Calculated properties

crystal, space group, system, functional, remark, result
YHBrI, P63mc, "sheet, 2 layers", LDA, doubtful, CBM depth below vacuum 2.9 eV
hafnium zirconium oxide Hf3ZrO8, Pm, -, WC, doubtful: it includes the strain energy of another functional's geometry, ΔE_mix vs. Pnma HfO2 and Pnma ZrO2 -0.222 meV per atom
ScPdAuAg intermetallic, I-4m2, -, BEEF-vdW, -, average DOS within approximately ±0.4 eV of the Fermi level 0.427 states/eV per atom
La2O3-type uranium sesquinitride(0001) surface, -, 5.7 Å thick, PBEsol+SOC, -, surface formation energy 1.3 J/m²
In3Se2S, P3m1, "neutral antisite In on the Se sublattice (site 4 of 4), 48-atom host supercell", r²SCAN+D3(BJ)-ATM, "doubtful: the moment doesn't fit the electron count, so bands are partly filled on this k-mesh", total spin magnetic moment of the cell 0.556 μ_B; largest local magnetic moment (spin contribution) 0.103 μ_B
MnTiF6 (manganese(II) hexafluorotitanate), Fm-3m, -, r2SCAN, -, unit cell dimension a 7.922 angstrom
Ti8PdSi2Sb4, C2, -, r2SCAN, -, average DOS within approximately ±0.4 eV of the Fermi level 0.833 states/eV per atom
PdNi5 intermetallic, P-3m1, "(10-10) facet, 8.8 Å thick", PBEsol, -, net spin moment 0.6 μB per atom
nickel indium tantalum oxide Ni2InTaO6, R3, "Se-for-O substitution (site 1 of 2), 1 out of 24", DD-r²SCANH, -, calculated largest energy gap near the Fermi level 3.517 eV; calculated E_LUMO − E_HOMO 3.517 eV; total spin magnetic moment of the cell 0.000 μ_B; largest local magnetic moment (spin contribution) 1.733 μ_B
cesium nickel hydride Cs2NiH4, I4/mmm, "(1 0 0) facet, 12.2 Å thick", HSE06, -, valence band maximum below the vacuum level 4.1 eV
CdSbI, P21/m, "sheet, 2 layers", HSE06+D3(BJ), -, CBM depth below vacuum 4.7 eV
vanadium tungsten nitride VW3N4, Imm2, -, SevenNet-l3i5 (machine-learned potential), -, incompressibility 289 GPa
Pt8Al intermetallic, I4/mmm, "(1 0 0) facet, 16.5 Å thick", LDA, -, calculated energy gap 0.0 eV
2H-molybdenum diselenide, P6_3/mmc, "Ca-for-Mo substitution, dopant: Ca, 5.56%", r²SCAN+D3(BJ), "doubtful: the moment doesn't fit the electron count, so bands are partly filled on this k-mesh", total spin magnetic moment of the cell 1.893 μ_B; largest local magnetic moment (spin contribution) 0.246 μ_B
RuGa2 intermetallic, Fddd, "(0 0 1) facet, 8.7 Å thick", HSE06, doubtful: it includes the strain energy of another functional's geometry, surface formation energy 1.9 J/m²
Sc4ZrPd5 intermetallic, P4/mmm, -, BLYP, doubtful: it includes the strain energy of another functional's geometry, E_form -0.9 eV/atom
vanadium tungsten molybdenum sulfide V2WMoS8, P3m1, "neutral interstitial vanadium, 36-atom host supercell", r²SCAN+D3(BJ), doubtful, maximum host-atom displacement Δr_max 1.385 angstrom
CrIr2 intermetallic, P-62m, "neutral vacant Ir site (13-fold site), chromium-rich, 27 atoms/cell", optPBE-vdW, doubtful: it includes the strain energy of another functional's geometry, ΔE_f 1.9 eV
TiAgAl5 intermetallic, Cm, -, HSEsol, -, volume 16 Å³/atom
cesium copper sulfide CsCu4S3, P4/mmm, "neutral vacant Cu site, 32-atom host supercell", r2SCAN, -, mean outward NN displacement Δr around the defect -0.003 angstrom; maximum host-atom displacement Δr_max 0.158 angstrom
LiZrPdAl, F-43m, "Y substituting for Zr, 1 in 8", LMBJ, -, calculated largest energy gap near the Fermi level 0.781 eV; calculated E_LUMO − E_HOMO 0.000 eV
palladium copper bromide PdCuBr6, C2/m, "2D slab, 2L", HSE12, -, net spin moment 0.1 μB per atom
Zr3IrRhAuZn3, P3, "neutral Zn vacancy, 27-atom cell, from the pure elements", r2SCAN, -, ΔE_f 1.7 eV
W3Ga, Pm-3n, "Pb substituting for Ga, 1 in 8", SevenNet-0 (machine-learned potential), -, substitution energy 2.6 eV